First-principles data

hexagonal Ti₂AlC (space group P6₃/mmc), silver-on-titanium substitution (Ag_Ti) | r2SCAN (remark: not checked against measurements) | dissolution energy of Ag with elemental bulk Ag and Ti as reference states: 3.74 eV
clean p(2×2)-reconstructed Si₀.₅Ge₀.₅(100) surface with asymmetric dimers, surface Si atom (bonded to 2 Si and Ge, and to N of the adsorbate; 0.6 Å below the adsorbate-free surface's top heavy atom) beside intact adsorbed pyridine, θ = 0.82 nm⁻² | HSE06 ΔSCF on r2SCAN+rVV10 geometries (remark: one random arrangement of the alloy) | Si 2p3/2 core-electron binding energy (CEBE) from the adsorbate-free substrate's vacuum level on a scale anchored to one measured line: 104.83 eV | Si 2p3/2 BE shift from the substrate signal: 0.60 eV